First-principles data

crystal & system & method & remark & log10 of the desorption rate constant of the gaseous product in s⁻¹ at 250 °C \\
\hline
pristine TiN(100) & reaction [C4H9S]* + InMe3 → Me* + [C4H9S]InMe2 (InMe3 = trimethylindium) at a full inhibitor layer of butanethiol (bound by BuSH → C4H9S* + ½ H2; 5.6 per nm²), less one molecule per cell,, surface cell area 1.78 nm², p = 10 Pa & transition-state theory on rev-vdW-DF2//r2SCAN+rVV10 & not checked against measurements; in the adsorbed product the ligand only bridges to the surface; the reference layer relaxed to a lower form; the separated products may be too high; with estimated vibrations & 9.7 \\